Computed values

crystal & symmetry & case & method & result \\
\hline
tetragonal O$_5$Ti$_4$ & #87 & carbon replacing oxygen (CO) (5-fold site), 1 out of 20 & GGA-PBEsol & density of states N(E) averaged over approximately E$_F$ ± 0.4 eV 0.400 states/eV per atom \\
monoclinic GeNi$_5$ & #12 & (100)-oriented surface, d$_{slab}$ = 3.7 Å & r²SCAN & theoretical bandgap 0.0 eV \\